Computed values

| formula | space group | case | method | remark | result |
|---|---|---|---|---|---|
| PtHf3Se8 | P-3m1, trigonal | - | HSE06+D3(BJ) | - | computed minimum direct band gap 1.710 eV |
| LiNa4I5 | R-3m, rhombohedral | - | mBEEF | - | computed minimum direct band gap 4.875 eV |
| SnKCs2OF5 | I4mm, tetragonal | uniaxially strained by -0.8% along [110] | hybrid DFT (HSE06) | - | computed minimum direct band gap 4.724 eV; strain energy 0.297 meV atom⁻¹; σ (uniaxial, tension positive) -0.466 GPa |
| Al7PAs6 | R3m, rhombohedral | +2% biaxial strain in (0001), no Poisson relaxation | DFT (r2SCAN) | - | computed minimum direct band gap 2.197 eV |
| SnZrHfSe6 | R-3, rhombohedral | - | HSE06+D3(BJ) | - | computed minimum direct band gap 1.095 eV |
| AlSiTaO6 | P42nm, tetragonal | - | evGW@r2SCAN | - | computed minimum direct band gap 5.111 eV |
| Ga2CdGeAs4 | I-42m, tetragonal | - | TPSSh | - | computed minimum direct band gap 0.682 eV |
| C4O2Se4 | P21/c, monoclinic | +1.5% biaxial strain in (010), no Poisson relaxation | DD-RSH-CAM | - | computed minimum direct band gap 4.798 eV |
| C4H12Sb10S8 | P-1, triclinic | pressure: 2 GPa | r2SCANh | doubtful: differences from other cells or methods may come from unequal k-meshes, smearings or other settings | computed minimum direct band gap 1.701 eV |
| defect chalcopyrite Ga2HgTe4 | I-4, tetragonal | - | DFT (r2SCAN) | - | computed minimum direct band gap 1.088 eV |
| Sn3Si2GeN8 | Cm, monoclinic | pressure: 2.5 GPa | evGW0@PBEsol | - | computed minimum direct band gap 2.218 eV |
| Pb4CdS2Te3 | Cm | at 4 GPa | hybrid DFT (HSE06) | - | computed minimum direct band gap 1.035 eV |